{"formula": "GeC", "sg": "Pm", "xc": "PBEsol+SOC", "density of states within about 0.2 eV of the Fermi level [states/eV per atom]": 0.230}
{"formula": "Cd2Bi2S4IBr", "sg": "Cm", "xc": "GGA-PBEsol", "hole mass (harmonic mean over directions) [m_e]": 1.101}